First-principles data

C40 VSi2 (space group P6422), (0001) surface, 6.4 Å film by PBEsol => DOS near EF (about ±0.2 eV) 0.690 states/eV per atom, spin polarization near the Fermi level -0.79 %, maximum site-projected spin moment 1.232 Bohr magnetons
F4 Mg1 Ni1 (space group Cmmm, No. 65) by PBE => formation energy per atom -2.59 eV per atom
ω-titanium, substitutional tantalum impurity (11-fold site), 1 in 36 by optB86b-vdW (remark: doubtful: it includes the strain energy of another functional's geometry) => substitution energy E_sub 0.31 eV
Ge2SeS, sheet by PBEsol => enthalpy of mixing from the two-dimensional end members GeSe and GeS of the same structure type 5.975 meV atom⁻¹
Co3 Ru2 Si5 (110) (space group P4/mmm, No. 123), 6.1 Å film by PBEsol => surface energy σ 1.38 J m-2
rock-salt tantalum monocarbide (space group Fm-3m, No. 225) by PBEsol => DOS near EF (about ±0.4 eV) 0.313 states/eV per atom
Al2 In3 P5 (space group Imm2, No. 44), neutral phosphorus vacancy (site 1 of 3), 30-atom cell by r²SCAN => total spin magnetic moment of the cell 1 Bohr magnetons, maximum site-projected spin moment 0.103 Bohr magnetons
Cu2 Se1 Te1 (space group Pmm2, No. 25) by PBE+D3(BJ) => lattice parameter along the a axis 3.048 Å, lattice parameter b 3.951 Å, cell parameter along the c axis 6.425 Å